Calculations on NdMn4Al8 (I4/mmm) with PBE yield an enthalpy of formation of -0.33 eV atom⁻¹. Calculations on CdMg2Sn (F-43m) with PET-OMat-S (machine-learned potential) yield an enthalpy of formation of -0.03 eV atom⁻¹.